compound  symmetry  functional  average distance between Nb and its 5 nearest neighbours [Å]
Nb2O5  Cm, monoclinic  r²SCAN  1.976